| crystal | space group | system | method | computed band gap [eV] |
|---|---|---|---|---|
| Zr3Fe2Si4 | C2/m | - | DFT (r2SCAN) | 0.00 |
| Pt2B | - | (010) thin film, thickness ≈ 8 Å | hybrid DFT (HSE06) | 0.00 |
| Ru7Mo | P-6m2 | - | DFT (r2SCAN) | 0.00 |
| Au4BaAs2 (010) surface | C2/m | 13.2 Å thick | HISS | 0.19 |
| InAgPd2Sc4 (10-10) surface | R-3m | 4.1 Å thick | DFT (r2SCAN) | 0.00 |
| Ti8AgPdZn2 | I4/mmm | - | hybrid DFT (HSE06) | 0.00 |
| Nb2Y2C3 (001) surface | C2/m | 10.9 Å thick | r2SCAN+D3(BJ) | 0.00 |
| RbCl3 | P-1 | - | hybrid DFT (HSE06) | 3.98 |
| Rb4OBr2 | I4/mmm | - | PBE0-1/3 | 3.11 |
| HfZrS3Te | Pm | - | vdW-DF-cx | 0.00 |
| Mg2La3Ag | P4/mmm | (110) surface, 11.0 Å film | DFT-PBEsol | 0.00 |
| VSrO3 (010) surface | P21/m | 5.9 Å thick | hybrid DFT (HSE06) | 3.30 |